Simulation summary

According to r2SCAN+rVV10, C7H10ClN [Pca21] has a quadrupole coupling size (Cl) of 8.22 MHz and a highest NQR line (Cl) of 4.14 MHz.
According to r²SCAN, SrRh2GaSn [P4/nmm] has a quadrupole coupling size (Ga) of 17.0 MHz, a highest NQR line (Ga) of 8.50 MHz, a field gradient Vzz (Sn) of -5.33 ×10²¹ V/m² and a field gradient's asymmetry (Sn) of 0.00.